First-principles data

low-density amorphous structure of InGaZnO4 at 5.53 grams per cubic centimetre, O atom (bonded to 1 Ga and 2 Zn; 3.13 Å from the defect) at interstitial H (charge -1; as a hydroxyl; nearest metals Zn at 2.5 Å, Zn at 2.5 Å, Zn at 2.7 Å, Zn at 3.2 Å and Zn at 3.6 Å) by r2SCAN (remark: such values missed their lab check; a learned potential made the glass; it may ionize in a larger cell; metals trap two of the electrons, and in HSE06 such forms are almost never as stable as charge +1; includes a lasting rearrangement of the glass) → ¹⁷O C_Q 4.96 MHz, EFG tensor asymmetry 0.31